Simulation summary

Crystal, Space group, System, Theory, Remark, Result
Er2HfS5, #62, hafnium self-interstitial, r2SCAN with HSE06 band edges, further charges may be stable, no. of unpaired e⁻ (charge +4) 0.00; no. of unpaired e⁻ (charge +3) 1; no. of unpaired e⁻ (charge +1) 1
(0001)-oriented SrIrTeO6 surface, #149, terminated by a half layer of IrTe over 3 O, r²SCAN, -, "surface relaxation Δz of the outer Ir atoms (relative to the slab center, outward positive) -0.81 Å; surface relaxation Δz of the outer Te atoms (relative to the slab center, outward positive) -0.21 Å"